DFT results

- cubic AlNi (Pm-3m), randomly distributed H interstitials, defect-to-lattice-site ratio 6.1:100: r²SCAN on PBEsol geometries density of states at the Fermi level 0.33 states/(eV atom)
- TaO(NH<sub>2</sub>)<sub>2</sub>⁺ → NH<sub>2</sub>⁺ + TaO(NH<sub>2</sub>) (gas phase): ωB97M-V//ωB97X-D3(BJ) (remark: not checked against measurements; spin-contaminated) dissociation energy at 0 K 8.59 eV
- fourth transition state in the aqueous cleavage of the Ge-N bond of Ge(OH)3-NHGeH3 (a cluster model of germanium oxynitride) by OH⁻, 3 further explicit waters, etchant at 1 mol/L, associative path; at this point: Ge-N breaks: ωB97M-V/SMD//B3LYP-D4 Ge-N Wiberg bond order (bond to the leaving group) 0.23, intrinsic atomic orbital charge on the central Ge 1.66 e, intrinsic atomic orbital charge on the leaving N -0.90 e
- a regular O atom near the interface of amorphous HfO2 on amorphous InGa3Zn2O8, 0.1 Å into the amorphous HfO2 from interface 2, total charge +1, reaction: O-H → H on another O, sought towards the channel's middle: r²SCAN + harmonic transition-state theory (remark: one path at one site in one model; only H's modes are counted; no tunnelling; not checked against measurements) kinetic isotope effect on the reverse rate, hydrogen over deuterium (at 125 °C) 3.8, kinetic isotope effect on the reverse rate, hydrogen over deuterium (at 400 °C) 2.4
- gaseous CF3CH2⁺, singlet, rearranged, cation of: 2,2,2-trifluoroethyl radical: ωB97X-D3(BJ) zero-point energy 1.134 eV, lowest harmonic wavenumber 130 cm-1, highest harmonic wavenumber 3050 cm-1
- single Br-for-Al substitution 2.5 Å under the mixed Al–Sc termination of Al<sub>3</sub>Sc(111): rev-vdW-DF2 (remark: this method missed its lab check on pure metals; metastable, as the impurity lies over 1 eV lower away from the site) substitution energy (Br taken from gaseous HBr minus ½ H2, Al returned to solid Al) 1.13 eV, segregation energy (from the like site 4.9 Å deep, negative if this site is favored) -0.39 eV
- non-crystalline InGaZnO<sub>4</sub>, O atom (bonded to 1 In, 1 Ga and 1 Zn; 3.16 Å from the defect) at an O vacancy holding one H (charge -1; as H on metal; the missing O was bonded to 2 In and 2 Zn; nearest metals In at 2.0 Å, Zn at 2.0 Å, In at 2.5 Å, Zn at 2.8 Å and Ga at 3.6 Å): HSE06 on r²SCAN geometries (remark: such values missed their lab check; a learned potential made the glass; it may ionize in a larger cell; metals trap two of the electrons, and in HSE06 such forms are almost never as stable as charge +1) quadrupole coupling C_Q of ¹⁷O 5.14 MHz
- In-Ga-Zn oxide (amorphous, 1:3:6 metal atomic ratio), Ga atom (neighbours O at 1.84, 1.88 and 1.93 Å; H at 1.56 Å; nearest metal Zn at 3.02 Å; 1.56 Å from the defect) at an O vacancy holding one H (charge -1; as H on metal; the missing O was bonded to 2 Ga and 2 Zn; nearest metals Ga at 1.8 Å, Ga at 2.2 Å, Zn at 2.4 Å, Zn at 2.6 Å and Zn at 2.9 Å): LAK on r²SCAN geometries (remark: such values missed their lab check; a learned potential made the glass; metals trap two of the electrons, and in HSE06 such forms are almost never as stable as charge +1; the sign means little, as η is near 1) quadrupole coupling C_Q of ⁷¹Ga -18.0 MHz, field-gradient asymmetry η 0.94